First-principles data

Compound	Symmetry	Functional	Result
TiTa2Nb2B6	Cmmm	r2SCAN meta-GGA	average Bader volume of Ti 8.5 Å^3; average Bader volume of Ta 13.2 Å^3; average Bader volume of Nb 12.7 Å^3; average Bader volume of B 9.4 Å^3
tetragonal La2GaSn8	P4/mmm, #123	r2SCAN meta-GGA	average Bader volume of La 23.1 Å^3; average Bader volume of Ga 22.4 Å^3; average Bader volume of Sn 29.9 Å^3
TlCdRhCl6	P312	r2SCAN+rVV10	average Bader volume of Tl 32.3 Å^3; average Bader volume of Cd 16.1 Å^3; average Bader volume of Rh 13.2 Å^3; average Bader volume of Cl 29.6 Å^3
hexagonal HfMnB4	P6/mmm, #191	r2SCAN meta-GGA	average Bader volume of Hf 11.2 Å^3; average Bader volume of Mn 8.7 Å^3; average Bader volume of B 8.3 Å^3
C11H11ClN2O6S	P-1	r2SCAN+rVV10	average Bader volume of C 10.2 Å^3; average Bader volume of H 5.3 Å^3; average Bader volume of O 16.9 Å^3; average Bader volume of N 12.5 Å^3; average Bader volume of S 5.8 Å^3; average Bader volume of Cl 5.5 Å^3
LaY3In4	Pmma	r2SCAN meta-GGA	average Bader volume of La 25.6 Å^3; average Bader volume of Y 18.9 Å^3; average Bader volume of In 34.4 Å^3
Cs3Bi2Br6Cl3	P-3m1	r2SCAN+rVV10	average Bader volume of Cs 40.1 Å^3; average Bader volume of Bi 21.0 Å^3; average Bader volume of Br 39.6 Å^3; average Bader volume of Cl 34.1 Å^3
orthorhombic Mn2ZnN	Cmcm, #63	r2SCAN meta-GGA	average Bader volume of Mn 10.7 Å^3; average Bader volume of Zn 15.9 Å^3; average Bader volume of N 9.8 Å^3
tetragonal ordered RuSn0.5Si0.5	P4/mmm, #123	r2SCAN meta-GGA	average Bader volume of Ru 16.1 Å^3; average Bader volume of Sn 15.3 Å^3; average Bader volume of Si 10.2 Å^3
cubic La3CoIn	Pm-3m, #221	r2SCAN meta-GGA	average Bader volume of La 26.9 Å^3; average Bader volume of Co 19.4 Å^3; average Bader volume of In 49.1 Å^3
tetragonal CsTl2CdCl5	I4/mcm, #140	r2SCAN+rVV10	average Bader volume of Cs 35.5 Å^3; average Bader volume of Tl 29.6 Å^3; average Bader volume of Cd 19.1 Å^3; average Bader volume of Cl 31.1 Å^3
monoclinic Pr2SbO5F	P2_1/c, #14	r2SCAN meta-GGA	average Bader volume of Pr 16.3 Å^3; average Bader volume of Sb 9.0 Å^3; average Bader volume of O 13.0 Å^3; average Bader volume of F 12.3 Å^3